Cd2S2TeZn (Cm) by PBEsol+D3(BJ) -> calculated bandgap energy 0.0 eV